DFT results

compound & symmetry & method & formation energy [eV per atom] \\
\hline
RuFe5Ni2O12 & R32 & r2SCAN+U & -1.48 \\